DFT results

compound, space group, method, random-phase approximation (RPA) formation energy E_f normalized per N atom [eV]
LiMoN2, P6_3/mmc, derived from the RPA on formation and cohesion (on PBEsol's orbitals), -0.95
Na4Si5N8, C2, derived from the RPA on formation and cohesion (on PBEsol's orbitals), -2.02